DFT results

Crystal & Case & Functional & Remark & Result \\
\hline
6-layer MoS2 in AbA BcB AbA CaC BcB CaC stacking & sites lettered from the bottom, anions in capitals & r2SCAN+rVV10 & not checked against measurements & valence band maximum relative to the vacuum above (at Γ) -5.448 eV; share of the valence band maximum on layer 1 from the bottom 9 %; share of the valence band maximum on layer 2 from the bottom 39 %; share of the valence band maximum on layer 3 from the bottom 35 %; share of the valence band maximum on layer 4 from the bottom 14 %; share of the valence band maximum on layer 5 from the bottom 3 % \\
antiparallel-oriented InS-on-ZrSe2 heterobilayer (GaSe-type InS), AbC-BaaB & sites lettered from the bottom, anions in capitals, strained to a common lattice & HSE06 on r2SCAN+rVV10 geometries & not checked against measurements & valence band maximum relative to the vacuum above (at Γ) -6.326 eV; share of the valence band maximum on layer 1 from the bottom 100 %; share of the valence band maximum on layer 2 from the bottom 0.00 %; conduction band minimum relative to the vacuum above (at M) -5.028 eV; share of the conduction band minimum on layer 1 from the bottom 99 %; share of the conduction band minimum on layer 2 from the bottom 1 % \\
P-stacked heterobilayer of GaSe-structured AlSe over HfSe2 with the AbC BccB stacking sequence & sites lettered from the bottom, anions in capitals, strained to a common lattice & optB86b-vdW & not checked against measurements & valence band maximum relative to the vacuum above -5.619 eV; conduction band minimum relative to the vacuum above -5.100 eV \\
heterobilayer of PtSSe over ZrS2, stacked AbC BaC, with atomic planes Se, Pt, S from the bottom up in the upper layer & sites lettered from the bottom, anions in capitals, strained to a common lattice & rev-vdW-DF2 & not checked against measurements & valence band maximum relative to the vacuum above -6.558 eV; conduction band minimum relative to the vacuum above -6.308 eV \\
bilayer of H-MoSTe (S-Mo-Te from the bottom) in AbA CbC stacking & sites lettered from the bottom, anions in capitals & optB86b-vdW & not checked against measurements; rough, as the gap is nearly or fully closed & valence band maximum relative to the vacuum above -3.530 eV; conduction band minimum relative to the vacuum above -3.480 eV \\
bilayer of GaSe-type GaInS2 (S-In-Ga-S from the bottom) on GaSe-type GaInS2 (S-Ga-In-S from the bottom) in AbbA CbbC stacking & sites lettered from the bottom, anions in capitals & rev-vdW-DF2 with spin-orbit coupling & not checked against measurements & valence band maximum relative to the vacuum above (at 0.21 of the way from Γ to K) -6.070 eV; share of the valence band maximum on layer 1 from the bottom 50 %; share of the valence band maximum on layer 2 from the bottom 50 %; conduction band minimum relative to the vacuum above (at Γ) -4.676 eV; share of the conduction band minimum on layer 1 from the bottom 50 %; share of the conduction band minimum on layer 2 from the bottom 50 % \\
bilayer of GaSe-type Ga2SeTe (Se-Ga-Ga-Te from the bottom) in AbbA BaaB stacking & sites lettered from the bottom, anions in capitals & rev-vdW-DF2 with spin-orbit coupling & not checked against measurements & valence band maximum relative to the vacuum above (at Γ) -4.677 eV; share of the valence band maximum on layer 1 from the bottom 100 %; share of the valence band maximum on layer 2 from the bottom 0.00 %; conduction band minimum relative to the vacuum above (at Γ) -4.142 eV; share of the conduction band minimum on layer 1 from the bottom 24 %; share of the conduction band minimum on layer 2 from the bottom 76 % \\
an SnS-type monolayer of SiGeSeTe (Si and Se above, Ge and Te below) & relaxed from a polar start & r2SCAN+rVV10 & not checked against measurements; another form is lower than the polar one & valence band maximum relative to the vacuum above (at 0.76 of the way from Γ to X) -4.827 eV; conduction band minimum relative to the vacuum above (at 0.06 of the way from Y to S) -3.806 eV \\